{"compound": "(101) surface of α-cristobalite SiO2 with 4.9 single silanols per nm², after replacing 3.7 OH per nm² with Cl", "system": "reaction OH(surface) + HCl(g) → Cl(surface) + H2O(g), cell area 1.63 nm²", "method": "RPBE//r2SCAN+rVV10", "remark": "not checked against measurements", "coverage-averaged reaction energy, 0 → this coverage [eV]": 0.15, "avg. reaction energy, initial coverage 2.5 nm⁻², final coverage as stated [eV]": 0.18}
{"compound": "the reaction Si2H6* → SiH3SiH2* + H* on Mo(110) precovered with 7.1 F per nm²", "system": "1.12 nm² cell", "method": "harmonic transition-state theory on RPBE//rev-vdW-DF2", "remark": "the layer rearranges into a higher form than its reference, and a lower one may exist; an adsorbate has partly split; the barrier may be far too high, as the path may not begin at the reactant's lowest pose", "log10 of the backward rate constant in site⁻¹ s⁻¹ at 300 °C and unit coverages": 0.0}
{"compound": "free-standing (001) slab of polar orthorhombic (Pca21) Hf0.5Zr0.5O2 with 3 cation layers", "system": "polarization along the c axis, alternating Hf/Zr layers, per 26 Å² surface cell: 2 adsorbed H2O per side, 1 H⁺ moved from the positive to the negative side", "method": "r2SCAN+rVV10", "remark": "not checked against measurements", "average metal–oxygen bond distance for O bonded to 3 cations at the negatively poled surface [Å]": 2.10, "Bader charge averaged over O atoms bound to 3 cations on the face with negative polarization charge [e]": -1.31, "mean metal–OH distance for OH bonded to 1 metal atom at the negative polar face [Å]": 2.16, "mean Bader charge on OH bonded to 1 cation at the negative polar face [e]": -0.70, "mean bond distance to the cations for 2-coordinate OH on the negatively polarised face [Å]": 2.19, "average QTAIM charge of OH with 2 cation neighbors at the surface with negative polarization charge [e]": -0.69}
{"compound": "bare a-HfO2 slab", "system": "reaction Hf* + Hacac(g) → Hf(acac)* + H* (on O) at a top Hf atom (originally bonded to 5 O), cell area 1.19 nm²", "method": "HSE06-D3(BJ)//r2SCAN+rVV10", "remark": "not checked against measurements; one patch of a glass that a learned potential made", "reaction energy of the ligand's uptake [eV]": -3.22}
{"compound": "cubic Dy2O3", "system": "substitutional sulfur impurity at the oxygen site", "method": "r²SCAN", "Bader charge of the S atom in charge state +6 [e]": 2.55, "Bader charge of the S atom in charge state +4 [e]": 0.96, "Bader charge of the S atom in charge state +2 [e]": -0.30, "Bader charge of the S atom in charge state 0 [e]": -1.29, "Bader charge of the S atom in charge state -1 [e]": -1.31}
{"compound": "TiN(111) + 1 ML O (next-layer N sites) + 1/3 ML H (on O)", "system": "reaction O-H* + MoOF4 → O-MoF4(OH)*, supercell area of 0.93 nm²", "method": "optB88-vdW//r2SCAN+rVV10", "remark": "not checked against measurements", "reaction energy before product desorption, relative to the separated reactants [eV]": -1.18}
{"compound": "transition state for gas-phase ligand exchange between TiBr4 and BCl3 to give TiBr3Cl and BBrCl2", "system": "singlet channel, step 1 out of 2", "method": "ωB97X-D3(BJ)", "imag. freq. (abs. value) [1/cm]": 114, "sum of Hirshfeld charges on the atoms of the first reactant [e]": 0.04}
{"compound": "reactant complex of the gas-phase reaction Hf(MeCp)2(CH3)2 + Si(O)(OSiH3)2 → Hf(OSi(CH3)(OSiH3)2)(MeCp)2(CH3)", "system": "singlet; second reactant: a molecular model of a silanone, which is an Si=O; surface modeled: silica", "method": "ωB97X-D3(BJ)", "scissile Hf–C bond distance [Å]": 2.46, "MBO of the Hf–C bond that breaks in the reaction": 0.66, "Hf–O distance (bond formed in the reaction) [Å]": 4.43, "Mayer bond order (MBO) of the Hf–O bond created during the reaction": 0.00, "Si–C distance (bond formed in the reaction) [Å]": 1.93, "Mayer bond order (MBO) of the Si–C bond created during the reaction": 0.85}